DFT results

Calculations on a neutral As-on-Sb antisite (As_Sb) (next to 4 Al) in monoclinic Al6GaAs5Sb2 (Cm) (42-atom cell) with PW91 yield a calculated width of the largest electronic gap close to E_F of 0.210 eV and a calculated E_LUMO − E_HOMO of 0.210 eV.